Calculated properties

According to B3LYP-D4/C-PCM, the first intermediate in the aqueous cleavage of the Si-N bond of Si(OSiH3)2(NH2)-NHSiH3 (a cluster model of silicon oxynitride) by H2PO4⁻ (3 further explicit waters, etchant at 1 mol/L, associative path; at this point: adduct) has a Si-N distance (bond to the leaving group) of 1.733 Å. According to DD-RSH-CAM, Ag in an interstitial position in normal spinel MgAl$_2$O$_4$ (remark: a lower state may be missing; a further charge may be stable; this method missed its lab check) has a lowest stable charge of -1 e. At the transition-state theory with Eckart tunneling on ωB97M-V//ωB97X-D3(BJ) level, the gas-phase conversion of Ti(CH$_3$O)Cl$_3$ to Ti(CH$_3$O)$_2$Cl$_2$ via protonolysis by CH$_3$OH with release of HCl (remark: this method missed its lab check on rates) shows a log10 of the reaction probability per collision (100 °C, high-pressure limit) of -7.7, a log10 of the reaction probability per collision (200 °C, high-pressure limit) of -7.1, a log10 of the reaction probability per collision (300 °C, high-pressure limit) of -6.8 and a log10 of the reaction probability per collision (400 °C, high-pressure limit) of -6.5. According to optB86b-vdW on r2SCAN geometries, vacancy-assisted In migration in cubic Ni-Al compound NiAl [No. 221] (In_Ni + V_Ni start, lowest-energy pair with In on the Al site, rich limits from the elemental phases or spontaneous vacancy formation, competing phases ignored) (remark: the same calculation in r2SCAN missed its lab check; an upper bound; diffusion in real samples may be far faster) has an activation energy of diffusion with equilibrium vacancies (Ni-rich) of 3.19 eV and an activation energy of diffusion with equilibrium vacancies (Al-rich) of 2.13 eV. At the PBEsol level, a 2-atom Rh cluster on bare InP(110) (lowest form found, including any reaction with the surface) (remark: the same calculation in r2SCAN+rVV10 missed its lab check; an atom lies within the surface; it reacts with the surface, and a lower structure may well be missing) shows a binding energy per atom against isolated adatoms (positive if bound) of 0.62 eV. At the RPBE//rev-vdW-DF2 level, NH$_3$ adsorbed on N-precovered (5.9 nm⁻²) Si-terminated NbSi$_2$(10$\bar{1}$2) (A = 1.53 nm²) (remark: the same calculation in rev-vdW-DF2 missed its lab check on clean surfaces; the surface itself rearranges; the layer rearranges into a lower form than its reference; an adsorbed state may be short-lived) shows an adsorption energy (negative if bound) of -0.74 eV and a change in adsorption energy from the clean surface (positive if weaker) of -0.28 eV. At the r2SCAN level, a Zn atom (bonded to 4 O; 3.19 Å from the defect) at an O vacancy (charge +2; the missing O was bonded to 1 In, 1 Ga and 2 Zn; nearest metals Ga at 2.1 Å, Zn at 2.4 Å, In at 2.6 Å, Zn at 2.8 Å and In at 3.1 Å) in non-crystalline In–Ga–Zn oxide with [In]:[Ga]:[Zn] = 2:1:2 (remark: not checked against measurements; a learned potential made the glass; includes a lasting rearrangement of the glass; without the cell's charged background, about 0.2 eV higher per unit of positive charge; with the core hole its sign may differ) shows an initial-state Zn 1s binding-energy shift (relative to its element's mean in the defect-free film) of 0.41 eV and an initial-state Zn 1s binding-energy shift (relative to the same atom without the defect) of 0.08 eV. At the r2SCAN ΔSCF on r2SCAN+rVV10 geometries level, a Zr atom (in C6H18N3Zr; bonded to 3 N, and to Ge of the surface) of the adsorbed product of the step Ge-H* + Zr(NMe2)4 → Ge-Zr(NMe2)3* + HNMe2 on hydrogen-passivated Ge(100)-2×1 surface with a single H on every dimer atom (adsorbed at a surface density of 0.78 × 10¹⁴ per cm²) (remark: its lab check passed, but had no case like this; its calibration, in a metal, may not carry over; the product may have lower forms; less sure for a transition metal in a compound) shows a core-level Zr 3d5/2 binding energy (from the vacuum level of the adsorbate-free surface, calibrated to one measured line) of 185.09 eV. According to r2SCAN+rVV10, the reaction SiH4(g) → SiH3* + H* (dissociative adsorption) at two atoms of one trimer (bare As and bare As) on bare (111)B face of InAs reconstructed with 2×2 periodicity (surface supercell of 1.92 nm²) (remark: this method missed its lab check on barriers) has an activation barrier (from the adsorbed state) of 1.92 eV, a transition-state energy (relative to the separated reactants) of 1.64 eV and an overall barrier (largest rise from any state to a later one) of 1.92 eV. According to RPBE on rescaled rev-vdW-DF2 geometries, Hf in place of one Mo atom 4.6 Å below the Mo(100) surface (remark: the same calculation in rev-vdW-DF2 missed its lab check on pure metals) has a substitution energy (Hf taken from solid Hf, Mo returned to solid Mo) of 0.00 eV. According to HSE06 on r2SCAN geometries, Te-doped BAs (F-43m, 3.12% of As sites substituted, 1.1×10²¹ cm⁻³) (periodic dopants in the neutral charge state, lattice vectors of the r2SCAN-relaxed undoped host, spin-orbit effects omitted) (remark: this method missed its lab check) has a Fermi level above the valence band edge of 2.059 eV, an optical effective mass of the electrons of 0.370 m_e and a unscreened plasma energy of 2.06 eV. At the r2SCAN ΔSCF level, O incorporated on the N sublattice paired with Hf incorporated on the Si sublattice in beta-Si$_3$N$_4$ (charge -3, on the N site with 3 Si at 1.73 to 1.74 Å, atom: O with 1 Si at 1.65 Å and 1 Hf at 1.99 Å, part of the defect) (remark: such values missed their lab check) shows a core-level O 1s binding-energy shift (relative to O on N's site at charge +1) of -5.99 eV, an initial-state part of the O 1s shift (relative to O on N's site at charge +1) of -5.58 eV and a final-state (screening) part of the O 1s shift (relative to O on N's site at charge +1) of -0.41 eV. At the HSE06 level, Be on Si's site next to N on C's site in 4H-SiC [P63mc] (4H polytype, charge 0, spin 1/2, on the hexagonal site of C and the hexagonal site of Si, about Cs symmetry, nucleus: C with 3 Si at 1.86 Å, with the most spin) shows a principal ¹³C hyperfine value (smallest in size) of 14.4 MHz, a principal ¹³C hyperfine value (middle in size) of 14.5 MHz, a principal ¹³C hyperfine value (largest in size) of 158 MHz and a core-polarization part of the isotropic ¹³C hyperfine coupling of -54.8 MHz. According to rev-vdW-DF2//r2SCAN+rVV10, the etch step (*O)3Si(OCH3) + HF(g) + HF(g) → (*O)2SiF(OCH3) + *OH + HF(g) (HF breaking the Si-O back bond, with a second HF as the proton's relay) on α-cristobalite SiO2(101) with 4.9 OCH3 per nm² (1.63 nm² cell) (remark: not checked against measurements; a better way to the gas may need less) has a desorption energy of the gaseous product of 0.38 eV. According to optB88-vdW//rev-vdW-DF2, BH$_2$ on Ir(211) with 1.6 hfac nm⁻² preadsorbed (1.82 nm² cell, hfac: hexafluoroacetylacetonate) (remark: the same calculation in rev-vdW-DF2 missed its lab check on clean surfaces; an adsorbed state may be short-lived) has a formation energy (against BH3(g) and H2(g)) of -1.95 eV. According to CCSD(T)//ωB97X-D3(BJ), gaseous CuCl(thf) (name: chloro(tetrahydrofuran)copper) (remark: not checked against measurements) has an adiabatic ionization energy of 8.69 eV, an adiabatic electron affinity (the anion is in loosely held pieces) of 0.04 eV and an anion vertical detachment energy (the anion is in loosely held pieces) of 1.72 eV.